## β-Si3N4, substitutional carbon impurity at the silicon site neighboring a substitutional germanium impurity at the silicon site, charge -2, C1 symmetry, local vibrational mode: the 2nd highest of 2 found about its light atoms, mostly of atoms other than the defect's C, in a phonon gap
RPBE at r2SCAN's lattice results
remark: its lab check passed, but had no case like this; further local modes may be missing; may lie within the host's longitudinal optical band
harmonic vibrational frequency: 756 cm-1

## InGaZnO4 in P2/m, #10, nitrogen at an interstitial site, Ga and Zn ordered in rows, charge 0, C1 but nearly Cs symmetry, local vibrational mode: the highest of 2, mainly a stretch of O-N
RPBE at r2SCAN's lattice results
remark: its lab check passed, but had no case like this
harmonic vibrational frequency: 1151 cm-1

## α-cristobalite SiO2(101) with 4.9 single silanols per nm², band of the rock of CH3 bonded to N (the 3rd highest in wavenumber of 3 such; 4 modes per cell) at the reacting site before the step O-Hf(C5H5)(NMe2)2* → O-HfH(C5H5)(NMe2)* + MeN=CH2 (earlier: HfCp(NMe2)3 binds at O-H and loses NMe2 as HNMe2), 1.6 nm² cell
rev-vdW-DF2 results
remark: such values missed their lab check in r2SCAN+rVV10
harmonic vibrational frequency (intensity-weighted average): 1047 cm-1

## gaseous VO2Br⁻, doublet, anion of: bromodioxovanadium
ωB97X-D3(BJ) results
ω_harm (mode 1 of 6, numbered by increasing wavenumber): 114 cm-1
ω_harm (mode 2 of 6, numbered by increasing wavenumber): 142 cm-1
ω_harm (mode 3 of 6, numbered by increasing wavenumber): 216 cm-1
ω_harm (mode 4 of 6, numbered by increasing wavenumber): 376 cm-1
ω_harm (mode 5 of 6, numbered by increasing wavenumber): 988 cm-1
ω_harm (mode 6 of 6, numbered by increasing wavenumber): 1021 cm-1

## monoclinic HfO2 in P21/c, #14, substitutional carbon impurity at the oxygen site neighboring a substitutional niobium impurity at the hafnium site, charge -1, at a 4-fold site of O, C1 symmetry, local vibrational mode: the only one, mainly a stretch of Nb-C
RPBE at r2SCAN's lattice results
remark: its lab check passed, but had no case like this
harmonic vibrational frequency: 907 cm-1

## OH-terminated α-Al2O3(0001) with 15.3 bridging OH nm⁻², loss peak (mostly the O-H stretch of OH bonded to two Al) in the infrared difference spectrum (after less before, reacting groups only, field normal to the surface, 20 cm-1 line width) of the step O-H* + SiCl4 → O-SiCl3* + HCl, lateral cell size 1.4 nm²
r2SCAN+rVV10 results
remark: such values missed their lab check in r2SCAN+rVV10; the product may have lower forms
harmonic frequency: 3865 cm-1

## diamond cubic Si in Fd-3m, #227, nitrogen on a lattice site neighboring oxygen at an interstitial site, charge +1, Cs symmetry, local vibrational mode: the 3rd highest of 3
RPBE at r2SCAN's lattice results
ω_harm (64-site cell, 1 k-point): 546 cm-1

## clean Si0.75Ge0.25(001)-2×1, band of the umbrella of SiH3 bonded to Si (one mode per cell) at the reacting site after the step SiH4(g) → SiH3* + H* (at the two atoms of one dimer (bare Si and bare Si)), lateral cell size 2.4 nm²
r2SCAN+rVV10 results
remark: the product may have lower forms
harmonic frequency: 856 cm-1
ν̃_harm with H replaced by ²H: 637 cm-1

## 2H-MoS2, substitutional nitrogen impurity at the sulfur site neighboring a substitutional niobium impurity at the molybdenum site, 2H polytype, at the measured lattice, charge 0, Cs symmetry, local vibrational mode: the 2nd highest of 4
PBEsol results
harmonic vibrational frequency: 578 cm-1

## 2H-WSe2, substitutional oxygen impurity at the selenium site neighboring a tungsten-site vacancy, 2H polytype, at the measured lattice, charge 0, Cs symmetry, local vibrational mode: the highest of 4
PBEsol results
remark: the ground state's spin is unsure
harmonic vibrational frequency: 590 cm-1

## wurtzite GaN in P63mc, Si on Ga's site next to interstitial H, charge 0, Cs symmetry, local vibrational mode: the 10th highest of 11, in a phonon gap
r2SCAN results
remark: its lab check passed, but had no case like this
harmonic vibrational frequency: 402 cm-1
harmonic wavenumber for ²⁸Si → ³⁰Si isotopic substitution at the Si atom of the defect: 395 cm-1

## gaseous SiH2Cl⁻, singlet, anion of: chlorosilyl radical
ωB97X-D3(BJ) results
ω_harm (mode 1 of 6, numbered by increasing wavenumber): 377 cm-1
ω_harm (mode 2 of 6, numbered by increasing wavenumber): 702 cm-1
ω_harm (mode 3 of 6, numbered by increasing wavenumber): 754 cm-1
ω_harm (mode 4 of 6, numbered by increasing wavenumber): 979 cm-1
ω_harm (mode 5 of 6, numbered by increasing wavenumber): 1945 cm-1
ω_harm (mode 6 of 6, numbered by increasing wavenumber): 1957 cm-1

## gaseous ScO(OH), name: hydroxooxoscandium
ωB97X-D3(BJ) results
ω_harm (mode 1 of 6, numbered by increasing wavenumber): 174 cm-1
ω_harm (mode 2 of 6, numbered by increasing wavenumber): 432 cm-1
ω_harm (mode 3 of 6, numbered by increasing wavenumber): 475 cm-1
ω_harm (mode 4 of 6, numbered by increasing wavenumber): 667 cm-1
ω_harm (mode 5 of 6, numbered by increasing wavenumber): 987 cm-1
ω_harm (mode 6 of 6, numbered by increasing wavenumber): 3979 cm-1

## gaseous InI2⁺, singlet, cation of: indium diiodide
ωB97X-D3(BJ) results
ω_harm (mode 1 of 4, numbered by increasing wavenumber): 56 cm-1
ω_harm (mode 2 of 4, numbered by increasing wavenumber): 59 cm-1
ω_harm (mode 3 of 4, numbered by increasing wavenumber): 183 cm-1
ω_harm (mode 4 of 4, numbered by increasing wavenumber): 332 cm-1

## zinc-blende Si0.5Ge0.5, silicon-site vacancy neighboring hydrogen at an interstitial site, an ordered alloy, charge 0, Cs symmetry, local vibrational mode: the highest of 3, mainly a stretch of Ge-H
PBEsol at r2SCAN's lattice results
ω_harm (64-site cell, 1 k-point): 1853 cm-1

## gaseous ZrOBr2⁺, doublet, cation of: dibromooxozirconium
ωB97X-D3(BJ) results
ω_harm (mode 1 of 6, numbered by increasing wavenumber): 124 cm-1
ω_harm (mode 2 of 6, numbered by increasing wavenumber): 133 cm-1
ω_harm (mode 3 of 6, numbered by increasing wavenumber): 152 cm-1
ω_harm (mode 4 of 6, numbered by increasing wavenumber): 219 cm-1
ω_harm (mode 5 of 6, numbered by increasing wavenumber): 297 cm-1
ω_harm (mode 6 of 6, numbered by increasing wavenumber): 1067 cm-1